{"compound": "Au₃InGaSb", "system": "slab cut parallel to the (100) plane, ~8 Å thick, indexed on the ordered crystal's axes", "method": "SG4", "DOS near EF (about ±0.2 eV) [states/eV per atom]": 0.462}
{"compound": "VFe₂Pt₂(001) surface", "space_group": "No. 12", "system": "8.5 Å thick film", "method": "DFT (PBEsol)", "remark": "doubtful", "DOS near EF (about ±0.2 eV) [states/eV per atom]": 1.080, "degree of spin polarisation around EF [%]": -34.74, "maximum site-projected spin moment [μ_B]": 2.763}
{"compound": "Ir₃Zn₇(100) surface", "space_group": "No. 12", "system": "13.3 Å thick film", "method": "optB88-vdW", "DOS near EF (about ±0.2 eV) [states/eV per atom]": 0.322}
{"compound": "ZrRuAl", "space_group": "P-62m", "system": "(10-10) surface, 8.4 Å film", "method": "DFT (PBEsol)", "remark": "doubtful", "DOS near EF (about ±0.2 eV) [states/eV per atom]": 0.522}
{"compound": "Ti₂Co", "system": "slab cut parallel to the (001) plane, approximately 10 Å thick, {100} in cubic notation, with niobium replacing the outermost titanium", "method": "DFT (PBEsol)", "remark": "doubtful", "DOS near EF (about ±0.2 eV) [states/eV per atom]": 1.335, "maximum site-projected spin moment [μ_B]": 0.862}
{"compound": "CoNi4Cu", "space_group": "P4/mmm", "method": "DFT (PBEsol)", "DOS near EF (about ±0.2 eV) [states/eV per atom]": 1.238, "degree of spin polarisation around EF [%]": -64.80, "Voigt–Reuss–Hill shear modulus [GPa]": 100.6, "Hill Young's modulus EH [GPa]": 262.0, "C11 [GPa]": 391.9, "C12 [GPa]": 93.04}
{"compound": "tungsten(IV) oxide(110) surface", "space_group": "No. 225", "system": "13.8 Å thick film", "method": "hybrid DFT (HSE06)", "DOS near EF (about ±0.2 eV) [states/eV per atom]": 0.405}
{"compound": "Zr₂Ti₃RuN₆(010) surface", "space_group": "No. 12", "system": "9.2 Å thick film", "method": "DFT (r2SCAN)", "DOS near EF (about ±0.2 eV) [states/eV per atom]": 0.617}
{"compound": "Ni₂ZnAl₂", "space_group": "No. 164", "method": "DFT (PBEsol)", "DOS near EF (about ±0.2 eV) [states/eV per atom]": 0.415, "Voigt–Reuss–Hill shear modulus [GPa]": 71.06, "Hill Young's modulus EH [GPa]": 182.3, "C11 [GPa]": 226.2, "C12 [GPa]": 107.4, "C13 [GPa]": 75.82}
{"compound": "Zr₂Ta₃Ge₄(010) surface", "space_group": "No. 14", "system": "13.9 Å thick film", "method": "HSEsol", "DOS near EF (about ±0.2 eV) [states/eV per atom]": 0.312}
{"compound": "LaScNi₂Si₂", "system": "slab cut parallel to the (112̄0) plane, ~8 Å thick, indexed on the ordered crystal's axes", "method": "mBEEF", "DOS near EF (about ±0.2 eV) [states/eV per atom]": 0.496}
{"compound": "YPt2Ga", "space_group": "P63/mmc", "system": "(10-10) surface, 11.3 Å film", "method": "hybrid DFT (HSE06)", "DOS near EF (about ±0.2 eV) [states/eV per atom]": 0.380}
{"compound": "BaIrNiAs₂(100) surface", "space_group": "No. 119", "system": "4.0 Å thick film", "method": "DFT (PBEsol)", "DOS near EF (about ±0.2 eV) [states/eV per atom]": 0.797}
{"compound": "Ni6Cu3Sn2Sb", "space_group": "P-3m1", "system": "(10-10) surface, 10.8 Å film", "method": "optPBE-vdW", "DOS near EF (about ±0.2 eV) [states/eV per atom]": 0.634}
{"compound": "FePd₆Zn₅(100) surface", "space_group": "No. 12", "system": "13.0 Å thick film", "method": "r²SCAN+rVV10", "DOS near EF (about ±0.2 eV) [states/eV per atom]": 0.378, "degree of spin polarisation around EF [%]": -31.50, "maximum site-projected spin moment [μ_B]": 3.382}
{"compound": "Hf₂ZrN(100) surface", "space_group": "No. 65", "system": "4.8 Å thick film", "method": "N12", "DOS near EF (about ±0.2 eV) [states/eV per atom]": 1.189}
{"compound": "V2S", "space_group": "P4/nmm", "method": "DFT (LDA)", "DOS near EF (about ±0.2 eV) [states/eV per atom]": 0.735}
{"compound": "MgYNi₂Si₂", "space_group": "No. 164", "method": "DFT (PBEsol)", "DOS near EF (about ±0.2 eV) [states/eV per atom]": 0.521}
{"compound": "NiAu₂In(100) surface", "space_group": "No. 139", "system": "8.1 Å thick film", "method": "HISS", "remark": "doubtful", "DOS near EF (about ±0.2 eV) [states/eV per atom]": 0.361}
{"compound": "LaCu2SnSb", "space_group": "P4/nmm", "system": "(110) surface, 4.4 Å film", "method": "DFT (r2SCAN)", "remark": "doubtful", "DOS near EF (about ±0.2 eV) [states/eV per atom]": 0.475}
{"compound": "Au₃In₅Sb(100) surface", "space_group": "No. 44", "system": "9.3 Å thick film", "method": "GAM", "DOS near EF (about ±0.2 eV) [states/eV per atom]": 0.420}
{"compound": "LaPd₂Au(001) surface", "space_group": "No. 51", "system": "20.5 Å thick film", "method": "DFT (r2SCAN)", "DOS near EF (about ±0.2 eV) [states/eV per atom]": 0.348}
{"compound": "IrPt₈", "space_group": "No. 139", "method": "optB88-vdW", "DOS near EF (about ±0.2 eV) [states/eV per atom]": 1.886}
{"compound": "NbPd₈", "system": "slab cut parallel to the (100) plane, film thickness ~8 Å, {110}-oriented with respect to the parent cubic axes", "method": "rMS-RPBEl", "DOS near EF (about ±0.2 eV) [states/eV per atom]": 1.089}
{"compound": "Ti₄Nb₄Rh(110) surface", "space_group": "No. 139", "system": "13.6 Å thick film", "method": "DFT (PBEsol)", "DOS near EF (about ±0.2 eV) [states/eV per atom]": 1.345}
{"compound": "PtSbSe", "space_group": "Pmn21", "system": "(010) surface, 5.2 Å film", "method": "BEEF-vdW", "remark": "doubtful", "DOS near EF (about ±0.2 eV) [states/eV per atom]": 0.540}
{"compound": "Mg₃RhAg₂(101) surface", "space_group": "No. 123", "system": "9.1 Å thick film", "method": "DFT (r2SCAN)", "DOS near EF (about ±0.2 eV) [states/eV per atom]": 0.340}
{"compound": "MoNi₂(001) surface", "space_group": "No. 63", "system": "10.4 Å thick film", "method": "DFT (r2SCAN)", "DOS near EF (about ±0.2 eV) [states/eV per atom]": 0.737}
{"compound": "YBiSe", "space_group": "P4/nmm", "system": "(100) surface, 6.3 Å film", "method": "hybrid DFT (HSE06)", "remark": "doubtful", "DOS near EF (about ±0.2 eV) [states/eV per atom]": 0.369}
{"compound": "Y₂Cu₂O₅", "space_group": "No. 12", "method": "DFT (PBEsol)", "DOS near EF (about ±0.2 eV) [states/eV per atom]": 0.300}
{"compound": "Fe₂PtNi(100) surface", "space_group": "No. 119", "system": "5.5 Å thick film", "method": "DFT (PBEsol)", "DOS near EF (about ±0.2 eV) [states/eV per atom]": 1.075, "degree of spin polarisation around EF [%]": -61.90, "maximum site-projected spin moment [μ_B]": 3.025}
{"compound": "FeB2", "system": "(10-10) film, about 10 Å thick, with Ru for the outermost Fe", "method": "DFT (r2SCAN)", "DOS near EF (about ±0.2 eV) [states/eV per atom]": 0.321}